formula  space group  system  theory  remark  result  lab value
AgRhO₂ (silver rhodium oxide)  P6₃/mmc  (10-10) slab, slab thickness = 10.6 Å  PBEsol  -  average nearest-neighbor distance 2.025 Å; film thickness (nucleus to nucleus) 9.526 Å; closest atom–atom distance 1.972 Å  -
BN  I-4m2  under -2% of biaxial strain in the (001) plane  PBE  -  lattice parameter a 2.511 Å; c 3.653 Å  -
α-Sr₂VO₄ (001) surface  -  slab thickness = 18.8 Å  r²SCAN+rVV10  -  N(E) within ~0.2 eV of EF 0.313 states/eV per atom; near-EF spin polarization 96.51 %; maximum atom-resolved spin moment 0.805 μ_B  -
GeBi₂Te₄  -  S incorporated on the Te sublattice (next to 3 Bi) in a sheet, substituted fraction x = 1/16  r2SCAN  doubtful  ionization potential 4.89 eV  -
C11b Cr₂Al  I4/mmm  -  r2SCAN  -  formation energy from the elements 0.03 eV per atom  formation enthalpy -32.7 kJ/mol (C11)
intermetallic RhCo₂  -  thin film exposing the (001) face, ≈12-Å-thick layer, film plane {110} in the underlying cubic frame  WC  -  calculated Eg 0.00 eV  -
Ge₂Si₃O₁₀  C2  neutral Si vacancy defect (site 1 of 2), 30-site supercell  PBE  -  calculated max. energy gap near EF 3.053 eV; calculated HOMO-LUMO gap 3.053 eV  -
MgZn₃O₄ (magnesium zinc oxide)  Pm-3m  neutral O vacancy defect (next to 6 Zn), 32-site supercell  r2SCAN  -  mean outward NN displacement Δr around the defect -0.078 Å; maximum displacement of a host atom from its unrelaxed position 0.078 Å  -
In4AlP3As2  Cm  (010) surface, 6.2 Å film  PBEsol  -  electron affinity 4.73 eV  -
Hf₈C₅ (hafnium carbide)  R-3m  Zr incorporated on the Hf sublattice (3-fold site), 12.5% Zr-doped  r2SCAN  -  N(E) within ~0.4 eV of EF 0.387 states/eV per atom  -
BiCuSeO (100) surface  P4/nmm  slab thickness = 7.9 Å  r2SCAN  -  calculated smallest direct gap 0.720 eV  -
ScNi₂Si₂ (scandium nickel silicide)  I4/mmm  (100) slab, slab thickness = 5.7 Å  r2SCAN  -  electron work function 4.46 eV  -